DFT results

According to transition-state theory on r²SCAN+rVV10, the reaction MoO2Cl2 → MoO2Cl* + Cl* on (0001) surface of wurtzite CoO bearing 5.7 bridging OH groups per square nanometre, representing cobalt native oxide (1.40 nm² supercell, gas pressure 10 Pa) (remark: this method missed its lab check on sticking probabilities; includes a rearrangement of the surface; other bonds change too; the product can fall back, so it assumes a further step that takes 1 s) has a common logarithm of the net per-site reaction rate in s⁻¹ at 150 °C, competition from other reactions ignored of 0.5, a common logarithm of the net per-site reaction rate in s⁻¹ at 250 °C, competition from other reactions ignored of 0.5, a common logarithm of the net per-site reaction rate in s⁻¹ at 350 °C, competition from other reactions ignored of 0.5 and a common logarithm of the net per-site reaction rate in s⁻¹ at 450 °C, competition from other reactions ignored of 0.5.
According to PBEsol, polar orthorhombic (Pca21) HfO2 with Ti on 6.25% of the cation sites (stress-free, one quasi-random Hf30Ti2O64 cell, single domain, axis 1 the long one and 3 along the polarization as counted from fluorite) (remark: not checked against measurements) has a d33 of -2.0 pm/V, a d31 of -4.4 pm/V, a d32 of -2.1 pm/V, a d15 of -4.4 pm/V, a d24 of 7.9 pm/V and a piezoelectric strain coefficient d33,f of a laterally clamped film, along c of -3.88 pm/V.